* fcc Rh(100) roughened by a two-layer-high mound of about one monolayer of its own atoms, surface area per cell: 116 Å²: PBEsol + Boltzmann transport (remark: the same calculation in r2SCAN missed its lab check) diffuseness 1 - p of electron scattering (share of drift momentum lost, 0 if specular) 0.942, added resistivity times thickness per surface of a thick film 6.31 μΩ cm nm
* CsCl-type ScAl(110) roughened by a half-monolayer strip of its own atoms between two straight steps, steps about 14.3 Å apart, 96 Å² surface cell: PBEsol + Boltzmann transport (remark: the same calculation in r2SCAN missed its lab check on pure metals; the bare face reconstructs in a wider cell) diffuseness 1 - p of electron scattering (share of drift momentum lost, 0 if specular) 0.406, added resistivity times thickness per surface of a thick film (averaged over current directions) 15.40 μΩ cm nm, added resistivity times thickness per surface of a thick film (current along [001], parallel to the steps) 4.69 μΩ cm nm, added resistivity times thickness per surface of a thick film (current along [1-10], across the steps) 26.24 μΩ cm nm
* fcc Al(100) with one adsorbed N atom per cell, 128 Å² surface cell: r2SCAN + Boltzmann transport (remark: this method missed its lab check) diffuseness 1 - p of electron scattering (share of drift momentum lost, 0 if specular) 0.489, added resistivity times thickness per surface of a thick film 5.53 μΩ cm nm, diffuse-scattering cross-section per defect 53.1 Å², rise in resistivity times thickness over the clean surface's, scaled to one defect per nm² 6.00 μΩ cm nm
* bcc W(110) with a single N adatom per supercell, surface area per cell: 114 Å²: PBEsol + Boltzmann transport (remark: the same calculation in r2SCAN missed its lab check) diffuseness 1 - p of electron scattering (share of drift momentum lost, 0 if specular) 0.353, added resistivity times thickness per surface of a thick film (averaged over current directions) 4.73 μΩ cm nm, added resistivity times thickness per surface of a thick film (current along [001]) 5.55 μΩ cm nm, added resistivity times thickness per surface of a thick film (current along [1-10]) 3.92 μΩ cm nm, diffuse-scattering cross-section per defect 33.3 Å², rise in resistivity times thickness over the clean surface's, scaled to one defect per nm² 4.47 μΩ cm nm
* Si-terminated A15 Mo3Si(110) with a flat, clean surface, primitive surface cell: LAK + Boltzmann transport (remark: the same calculation in r2SCAN missed its lab check on pure metals) diffuseness 1 - p of electron scattering (share of drift momentum lost, 0 if specular) 0.284, added resistivity times thickness per surface of a thick film (averaged over current directions) 4.79 μΩ cm nm, added resistivity times thickness per surface of a thick film (current along [001]) 2.00 μΩ cm nm, added resistivity times thickness per surface of a thick film (current along [1-10]) 7.59 μΩ cm nm, diffuseness 1 - p of electron scattering (share of drift momentum lost, 0 if specular) (before relaxation) 0.355, added resistivity times thickness per surface of a thick film (if it were fully diffuse) 16.91 μΩ cm nm
* Al-terminated θ-CuAl2(110) with 4.3 Cl atoms per nm², deposited at random and annealed, mean of 2 samples, cut with its top layer 1.35 Å above the next (Al) layer, termination variant 1, 163 Å² surface cell: LAK + Boltzmann transport (remark: the same calculation in r2SCAN missed its lab check on pure metals) diffuseness 1 - p of electron scattering (share of drift momentum lost, 0 if specular) 0.696, added resistivity times thickness per surface of a thick film (averaged over current directions) 9.35 μΩ cm nm, added resistivity times thickness per surface of a thick film (current along [001]) 8.83 μΩ cm nm, added resistivity times thickness per surface of a thick film (current along [1-10]) 9.88 μΩ cm nm
* fcc Cu(100) with one adsorbed Cu atom per cell, surface area per cell: 102 Å²: r2SCAN + Boltzmann transport (remark: this method missed its lab check) diffuseness 1 - p of electron scattering (share of drift momentum lost, 0 if specular) 0.149, added resistivity times thickness per surface of a thick film 1.70 μΩ cm nm, diffuse-scattering cross-section per defect 14.6 Å², rise in resistivity times thickness over the clean surface's, scaled to one defect per nm² 1.67 μΩ cm nm
* bcc Mo(100) roughened by 0.75 monolayer of its own atoms on random lattice sites, averaged over 2 independent structures, in-plane cell area 159 Å²: PBEsol + Boltzmann transport (remark: the same calculation in r2SCAN missed its lab check; the bare face reconstructs in this cell) diffuseness 1 - p of electron scattering (share of drift momentum lost, 0 if specular) 0.812, added resistivity times thickness per surface of a thick film 9.94 μΩ cm nm
* bcc molybdenum (110) surface beneath a thin Si₃N₄ film quenched from the melt, surface cell of 112 Å², layer of 50 atoms/nm², ensemble average over 2 samples: LAK + Boltzmann transport (remark: the same calculation in r2SCAN missed its lab check; a learned potential made the layer) diffuseness 1 - p of electron scattering (share of drift momentum lost, 0 if specular) 0.734, added resistivity times thickness per surface of a thick film (averaged over current directions) 7.99 μΩ cm nm, added resistivity times thickness per surface of a thick film (current along [001]) 9.70 μΩ cm nm, added resistivity times thickness per surface of a thick film (current along [1-10]) 6.28 μΩ cm nm
* fcc Ir(100) with surface roughness modeled by 0.25 monolayer of extra Ir atoms at randomly chosen lattice positions, averaged over 2 independent structures, in-plane cell area 118 Å²: r2SCAN + Boltzmann transport (remark: this method missed its lab check) diffuseness 1 - p of electron scattering (share of drift momentum lost, 0 if specular) 0.714, added resistivity times thickness per surface of a thick film 5.29 μΩ cm nm
* C54 TiSi2(001) roughened by 0.75 monolayer of its own atoms on random lattice sites, mean of 2 samples, 157 Å² surface cell, with a the shortest axis and c the longest: LAK + Boltzmann transport (remark: the same calculation in r2SCAN missed its lab check on pure metals; the bare face reconstructs in this cell) diffuseness 1 - p of electron scattering (share of drift momentum lost, 0 if specular) 0.809, added resistivity times thickness per surface of a thick film (averaged over current directions) 13.24 μΩ cm nm, added resistivity times thickness per surface of a thick film (current along [100]) 14.99 μΩ cm nm, added resistivity times thickness per surface of a thick film (current along [010]) 11.47 μΩ cm nm
* fluorite AuAl2(110) roughened by 0.5 monolayer of its own atoms on random lattice sites, averaged over 2 independent structures, in-plane cell area 153 Å²: PBEsol + Boltzmann transport (remark: the same calculation in r2SCAN missed its lab check on pure metals; the bare face reconstructs in this cell) diffuseness 1 - p of electron scattering (share of drift momentum lost, 0 if specular) 0.803, added resistivity times thickness per surface of a thick film (averaged over current directions) 14.11 μΩ cm nm, added resistivity times thickness per surface of a thick film (current along [1-10]) 13.95 μΩ cm nm, added resistivity times thickness per surface of a thick film (current along [001]) 14.27 μΩ cm nm
* hcp Ru(11-20) with one adsorbed Ru atom per cell, surface area per cell: 80 Å²: PBEsol + Boltzmann transport (remark: the same calculation in r2SCAN missed its lab check) diffuseness 1 - p of electron scattering (share of drift momentum lost, 0 if specular) 0.797, added resistivity times thickness per surface of a thick film (averaged over current directions) 6.16 μΩ cm nm, added resistivity times thickness per surface of a thick film (current along [0001]) 3.32 μΩ cm nm, added resistivity times thickness per surface of a thick film (current along [1-100]) 9.02 μΩ cm nm, diffuse-scattering cross-section per defect 14.4 Å², rise in resistivity times thickness over the clean surface's, scaled to one defect per nm² 1.11 μΩ cm nm
* D513 Cu2Al3(11-20) with 7.8 O atoms per nm², deposited at random and annealed, mean of 2 samples, 142 Å² surface cell: r2SCAN + Boltzmann transport (remark: this method missed its lab check on pure metals; a wider cell would probably scatter more) diffuseness 1 - p of electron scattering (share of drift momentum lost, 0 if specular) 0.709, added resistivity times thickness per surface of a thick film (averaged over current directions) 20.15 μΩ cm nm, added resistivity times thickness per surface of a thick film (current along [0001]) 23.76 μΩ cm nm, added resistivity times thickness per surface of a thick film (current along [1-100]) 16.54 μΩ cm nm
* fcc Rh(111) capped with a thin melt-quenched SiC layer, surface cell of 100 Å², layer of 44 atoms/nm², ensemble average over 2 samples: r2SCAN + Boltzmann transport (remark: this method missed its lab check; a learned potential made the layer) diffuseness 1 - p of electron scattering (share of drift momentum lost, 0 if specular) 0.861, added resistivity times thickness per surface of a thick film 4.46 μΩ cm nm
* Si-terminated NiSi(011) surface, MnP structure type, atomically flat and clean, termination with the outermost layer 0.78 Å above the (Ni) layer beneath it, primitive surface unit cell: r2SCAN + Boltzmann transport (remark: this method missed its lab check on pure metals) diffuseness 1 - p of electron scattering (share of drift momentum lost, 0 if specular) 0.900, added resistivity times thickness per surface of a thick film (averaged over current directions) 20.26 μΩ cm nm, added resistivity times thickness per surface of a thick film (current along [100]) 11.32 μΩ cm nm, added resistivity times thickness per surface of a thick film (current along [01-1]) 29.18 μΩ cm nm, diffuseness 1 - p of electron scattering (share of drift momentum lost, 0 if specular) (before relaxation) 0.899, added resistivity times thickness per surface of a thick film (if it were fully diffuse) 22.52 μΩ cm nm
* (110) surface of CsCl-type RuSi after random deposition of 8.3 O atoms per nm² and annealing, averaged over 2 independent structures, in-plane cell area 96 Å²: r2SCAN + Boltzmann transport (remark: this method missed its lab check on pure metals; a wider cell would probably scatter more) diffuseness 1 - p of electron scattering (share of drift momentum lost, 0 if specular) 0.555, added resistivity times thickness per surface of a thick film (averaged over current directions) 18.20 μΩ cm nm, added resistivity times thickness per surface of a thick film (current along [001]) 15.01 μΩ cm nm, added resistivity times thickness per surface of a thick film (current along [1-10]) 21.51 μΩ cm nm
* CsCl-type IrAl(110) capped with a thin melt-quenched Si₃N₄ layer, surface cell of 101 Å², layer of 47 atoms/nm², ensemble average over 2 samples: PBEsol + Boltzmann transport (remark: the same calculation in r2SCAN missed its lab check on pure metals; a learned potential made the layer; a wider cell would probably scatter more) diffuseness 1 - p of electron scattering (share of drift momentum lost, 0 if specular) 0.486, added resistivity times thickness per surface of a thick film (averaged over current directions) 19.83 μΩ cm nm, added resistivity times thickness per surface of a thick film (current along [001]) 14.82 μΩ cm nm, added resistivity times thickness per surface of a thick film (current along [1-10]) 24.67 μΩ cm nm
* Al-terminated L12 Al3Sc(100) with a flat, clean surface, smallest surface unit cell: PBEsol + Boltzmann transport (remark: the same calculation in r2SCAN missed its lab check on pure metals) diffuseness 1 - p of electron scattering (share of drift momentum lost, 0 if specular) 0.014, added resistivity times thickness per surface of a thick film 0.37 μΩ cm nm, diffuseness 1 - p of electron scattering (share of drift momentum lost, 0 if specular) (before relaxation) 0.022, added resistivity times thickness per surface of a thick film (if it were fully diffuse) 26.62 μΩ cm nm
* Ti-terminated L10 TiAl(001) with a flat, clean surface, smallest surface unit cell: r2SCAN + Boltzmann transport (remark: this method missed its lab check on pure metals; a lower electronic state was found but not used) diffuseness 1 - p of electron scattering (share of drift momentum lost, 0 if specular) 0.019, added resistivity times thickness per surface of a thick film 0.23 μΩ cm nm, diffuseness 1 - p of electron scattering (share of drift momentum lost, 0 if specular) (before relaxation) 0.024, added resistivity times thickness per surface of a thick film (if it were fully diffuse) 12.13 μΩ cm nm
* O-covered fluorite CoSi₂(111) (Si-terminated substrate, 4.1 adatoms per nm², randomly placed and annealed), 147 Å² surface cell, as-cut distance 0.77 Å from the topmost layer to the (Co) layer beneath, average of 2 structures: LAK + Boltzmann transport (remark: the same calculation in r2SCAN missed its lab check on pure metals) diffuseness 1 - p of electron scattering (share of drift momentum lost, 0 if specular) 0.780, added resistivity times thickness per surface of a thick film 14.85 μΩ cm nm
* IrAl(110) (CsCl structure type) with a single Ta atom adsorbed per surface supercell, surface area per cell: 101 Å²: LAK + Boltzmann transport (remark: the same calculation in r2SCAN missed its lab check on pure metals; a wider cell would probably scatter more) diffuseness 1 - p of electron scattering (share of drift momentum lost, 0 if specular) 0.381, added resistivity times thickness per surface of a thick film (averaged over current directions) 18.59 μΩ cm nm, added resistivity times thickness per surface of a thick film (current along [001]) 8.70 μΩ cm nm, added resistivity times thickness per surface of a thick film (current along [1-10]) 28.79 μΩ cm nm, diffuse-scattering cross-section per defect 9.6 Å², rise in resistivity times thickness over the clean surface's, scaled to one defect per nm² 4.71 μΩ cm nm
* Si-terminated fluorite NiSi2(111) roughened by 0.25 monolayer of its own atoms on random lattice sites, 151 Å² surface cell, as-cut distance 0.78 Å from the topmost layer to the (Ni) layer beneath, average of 2 structures: LAK + Boltzmann transport (remark: the same calculation in r2SCAN missed its lab check on pure metals) diffuseness 1 - p of electron scattering (share of drift momentum lost, 0 if specular) 0.701, added resistivity times thickness per surface of a thick film 21.97 μΩ cm nm
* PtSi(010) (MnP structure type) with a single F atom adsorbed per surface supercell, surface area per cell: 134 Å²: r2SCAN + Boltzmann transport (remark: this method missed its lab check on pure metals) diffuseness 1 - p of electron scattering (share of drift momentum lost, 0 if specular) 0.544, added resistivity times thickness per surface of a thick film (averaged over current directions) 15.85 μΩ cm nm, added resistivity times thickness per surface of a thick film (current along [100]) 16.85 μΩ cm nm, added resistivity times thickness per surface of a thick film (current along [001]) 14.82 μΩ cm nm, diffuse-scattering cross-section per defect 31.8 Å², rise in resistivity times thickness over the clean surface's, scaled to one defect per nm² 9.25 μΩ cm nm